DFT results

Within MACE-MPA-0 (machine-learned potential), orthorhombic As2Ba2Pb in Cmc2_1 is found to have a softest optical mode frequency at q = 0 (negative if unstable) of 37.20 1/cm. Within PBEsol, V_Ti^{×} in monoclinic H4TiZr in C2/m (24-atom supercell) (remark: doubtful: the average over energy may be far from the value at the Fermi level itself, and can even change the other way) is found to have an average DOS within approximately ±0.4 eV of the Fermi level of 0.290 states/eV per atom.